Computed values

| formula | symmetry | method | average volume per atom [A^3/atom] |
|---|---|---|---|
| WTi2C2Si | P-6m2, no. 187 | hybrid DFT (HSE06) | 11.7 |
| AgPtScMg | F-43m, no. 216 | r2SCAN-L | 17.7 |
| HgMgTe2 | P-4m2, no. 115 | PET-OMAD-S (machine-learned potential) | 33.9 |
| MgCdS2 | R3m, no. 160 | SCAN+rVV10 | 23.6 |